Calculated properties

Q: What does r2SCAN meta-GGA give for Y7In3N2 [Cmmm]?
A: The interband ε2 (3 eV) is 11 and the interband ε2 (5 eV) is 7.4.

Q: What does r2SCAN meta-GGA give for monoclinic Ni4CuN [C2/c, no. 15]?
A: The interband ε2 (0.5 eV) is 84, the interband ε2 (0.75 eV) is 58, the interband ε2 (1 eV) is 41, the interband ε2 (1.25 eV) is 32, the interband ε2 (1.5 eV) is 26 and the interband ε2 (2 eV) is 19.

Task: estimate the r2SCAN meta-GGA result for rhombohedral La3Pt2 [R-3, no. 148].
Answer: interband ε2 (3 eV) 7.5 and interband ε2 (5 eV) 7.8

Task: estimate the r2SCAN meta-GGA result for tetragonal NpNi2Ge2 [I4/mmm, no. 139].
Answer: interband ε2 (0.5 eV) 74, interband ε2 (0.75 eV) 33, interband ε2 (1 eV) 21, interband ε2 (1.25 eV) 16, interband ε2 (1.5 eV) 14 and interband ε2 (2 eV) 12

Q: What does r2SCAN meta-GGA give for Y3Cu4Sn4 [Immm]?
A: The interband ε2 (0.5 eV) is 32, the interband ε2 (0.75 eV) is 22, the interband ε2 (1 eV) is 18, the interband ε2 (1.25 eV) is 17, the interband ε2 (1.5 eV) is 23 and the interband ε2 (2 eV) is 17.

Task: estimate the r2SCAN meta-GGA result for Sr2Au3SnGe4 [P-4m2].
Answer: interband ε2 (0.5 eV) 113, interband ε2 (0.75 eV) 62, interband ε2 (1 eV) 30, interband ε2 (1.25 eV) 22, interband ε2 (1.5 eV) 16 and interband ε2 (2 eV) 19

Q: What does r2SCAN meta-GGA give for orthorhombic SrCuSi2 [Pnma, no. 62]?
A: The interband ε2 (0.5 eV) is 28, the interband ε2 (0.75 eV) is 25, the interband ε2 (1 eV) is 18, the interband ε2 (1.25 eV) is 13, the interband ε2 (1.5 eV) is 15 and the interband ε2 (2 eV) is 14.

Q: What does r2SCAN meta-GGA give for tetragonal Pt2FeGa [P4/mmm, no. 123]?
A: The interband ε2 (3 eV) is 16 and the interband ε2 (5 eV) is 7.5.

Task: estimate the r2SCAN meta-GGA result for rhombohedral HfTi2C2 [R-3m, no. 166].
Answer: interband ε2 (0.5 eV) 29, interband ε2 (0.75 eV) 41, interband ε2 (1 eV) 21, interband ε2 (1.25 eV) 18, interband ε2 (1.5 eV) 18 and interband ε2 (2 eV) 15

Task: estimate the r2SCAN meta-GGA result for tetragonal CaRu4Ge6 [I-42m, no. 121].
Answer: interband ε2 (3 eV) 18 and interband ε2 (5 eV) 11

Task: estimate the r2SCAN meta-GGA result for hexagonal TiNb2B6 [P6/mmm, no. 191].
Answer: interband ε2 (0.5 eV) 47, interband ε2 (0.75 eV) 38, interband ε2 (1 eV) 28, interband ε2 (1.25 eV) 24, interband ε2 (1.5 eV) 19 and interband ε2 (2 eV) 16

Task: estimate the r2SCAN meta-GGA result for orthorhombic Ga5Bi [Cmmm, no. 65].
Answer: interband ε2 (0.5 eV) 199, interband ε2 (0.75 eV) 95, interband ε2 (1 eV) 61, interband ε2 (1.25 eV) 47, interband ε2 (1.5 eV) 37 and interband ε2 (2 eV) 22

Task: estimate the r2SCAN meta-GGA result for MoCrGaC [P63mc].
Answer: interband ε2 (0.5 eV) 22, interband ε2 (0.75 eV) 32, interband ε2 (1 eV) 48, interband ε2 (1.25 eV) 40, interband ε2 (1.5 eV) 28 and interband ε2 (2 eV) 20

Q: What does r2SCAN meta-GGA give for AgHf2S4 [Fd-3m]?
A: The interband ε2 (0.5 eV) is 3.7, the interband ε2 (0.75 eV) is 1.4, the interband ε2 (1 eV) is 1.8, the interband ε2 (1.25 eV) is 2.6, the interband ε2 (1.5 eV) is 0.88 and the interband ε2 (2 eV) is 0.49.

Q: What does r2SCAN meta-GGA give for Rb [Fddd]?
A: The interband ε2 (0.5 eV) is 1.1, the interband ε2 (0.75 eV) is 0.42, the interband ε2 (1 eV) is 0.24, the interband ε2 (1.25 eV) is 0.20, the interband ε2 (1.5 eV) is 0.20 and the interband ε2 (2 eV) is 0.21.

Q: What does r2SCAN meta-GGA give for tetragonal Pt2AgSn [P4/mmm, no. 123]?
A: The interband ε2 (0.5 eV) is 23, the interband ε2 (0.75 eV) is 21, the interband ε2 (1 eV) is 8.7, the interband ε2 (1.25 eV) is 11, the interband ε2 (1.5 eV) is 16 and the interband ε2 (2 eV) is 19.

Q: What does r2SCAN meta-GGA give for Sc6As3TeS2 [C2/m]?
A: The interband ε2 (3 eV) is 8.5 and the interband ε2 (5 eV) is 9.1.

Task: estimate the r2SCAN meta-GGA result for hexagonal BaCu2In [P63/mmc, no. 194].
Answer: interband ε2 (3 eV) 5.0 and interband ε2 (5 eV) 4.1

Task: estimate the r2SCAN+rVV10 result for rhombohedral Ba2Pd2Al [R-3m, no. 166].
Answer: interband ε2 (0.5 eV) 60, interband ε2 (0.75 eV) 33, interband ε2 (1 eV) 19, interband ε2 (1.25 eV) 16, interband ε2 (1.5 eV) 12 and interband ε2 (2 eV) 6.8

Task: estimate the r2SCAN meta-GGA result for Sc4ZrNi5 [P4/mmm].
Answer: interband ε2 (3 eV) 12 and interband ε2 (5 eV) 11

Q: What does r2SCAN+rVV10 give for tetragonal MgSnBi2 [I-42d, no. 122]?
A: The interband ε2 (0.5 eV) is 3.8, the interband ε2 (0.75 eV) is 4.3, the interband ε2 (1 eV) is 7.0, the interband ε2 (1.25 eV) is 19, the interband ε2 (1.5 eV) is 17 and the interband ε2 (2 eV) is 8.9.

Task: estimate the r2SCAN meta-GGA result for tetragonal CaY2Cu3 [P4/mmm, no. 123].
Answer: interband ε2 (0.5 eV) 54, interband ε2 (0.75 eV) 43, interband ε2 (1 eV) 25, interband ε2 (1.25 eV) 11, interband ε2 (1.5 eV) 7.3 and interband ε2 (2 eV) 5.3

Q: What does r2SCAN meta-GGA give for tetragonal VWMo6 [P4/mmm, no. 123]?
A: The interband ε2 (0.5 eV) is 40, the interband ε2 (0.75 eV) is 24, the interband ε2 (1 eV) is 28, the interband ε2 (1.25 eV) is 32, the interband ε2 (1.5 eV) is 34 and the interband ε2 (2 eV) is 28.

Q: What does r2SCAN meta-GGA give for monoclinic Y6SnSe3S2 [C2/m, no. 12]?
A: The interband ε2 (0.5 eV) is 71, the interband ε2 (0.75 eV) is 28, the interband ε2 (1 eV) is 16, the interband ε2 (1.25 eV) is 11, the interband ε2 (1.5 eV) is 7.2 and the interband ε2 (2 eV) is 6.4.

Q: What does r2SCAN+rVV10 give for rhombohedral TaSe [R-3m, no. 166]?
A: The interband ε2 (0.5 eV) is 4.3, the interband ε2 (0.75 eV) is 7.1, the interband ε2 (1 eV) is 8.1, the interband ε2 (1.25 eV) is 6.0, the interband ε2 (1.5 eV) is 8.0 and the interband ε2 (2 eV) is 13.

Q: What does r2SCAN meta-GGA give for tetragonal Ag5Ga4 [I4/mmm, no. 139]?
A: The interband ε2 (0.5 eV) is 146, the interband ε2 (0.75 eV) is 73, the interband ε2 (1 eV) is 62, the interband ε2 (1.25 eV) is 47, the interband ε2 (1.5 eV) is 30 and the interband ε2 (2 eV) is 18.

Task: estimate the r2SCAN meta-GGA result for ScZrPtGa [Amm2].
Answer: interband ε2 (3 eV) 12 and interband ε2 (5 eV) 8.9

Q: What does r2SCAN meta-GGA give for Nb2Ga3Al4 [C2/m]?
A: The interband ε2 (3 eV) is 27 and the interband ε2 (5 eV) is 17.

Task: estimate the r2SCAN+rVV10 result for rhombohedral Ca2BiS [R-3m, no. 166].
Answer: interband ε2 (3 eV) 3.7 and interband ε2 (5 eV) 7.2

Q: What does r2SCAN+rVV10 give for triclinic RuIrTe6 [P-1, no. 2]?
A: The interband ε2 (3 eV) is 22 and the interband ε2 (5 eV) is 6.9.

Task: estimate the r2SCAN meta-GGA result for cubic Zr6Pd7Ga16 [Fm-3m, no. 225].
Answer: interband ε2 (0.5 eV) 31, interband ε2 (0.75 eV) 27, interband ε2 (1 eV) 35, interband ε2 (1.25 eV) 39, interband ε2 (1.5 eV) 31 and interband ε2 (2 eV) 25

Task: estimate the r2SCAN meta-GGA result for Zr4N3 [I4/mmm].
Answer: interband ε2 (0.5 eV) 51, interband ε2 (0.75 eV) 46, interband ε2 (1 eV) 42, interband ε2 (1.25 eV) 28, interband ε2 (1.5 eV) 22 and interband ε2 (2 eV) 14